Computed values

Crystal	Symmetry	Functional	Volume [Å³/atom]
triclinic Ni$_{11}$P$_4$	#1	r²SCAN	11.1